Calculated properties

compound; case; functional; remark; ΔE of fission into supported clusters of size 4 and 2 [eV]
cluster of 6 Rh atoms on α-cristobalite SiO2(101) terminated by 2.4 OSi(CH3)3 and 2.4 OH groups per square nanometer; lowest-energy geometry found, no chemical reaction with the support; rev-vdW-DF2; "the same calculation in r2SCAN+rVV10 missed its lab check; may include a change of the surface itself; an atom lies within the surface; includes a change of depth between the clusters; rests on an intact structure that is metastable against reacting with the surface; a cluster reacted with the surface in this method; the flat form isn't level"; 2.98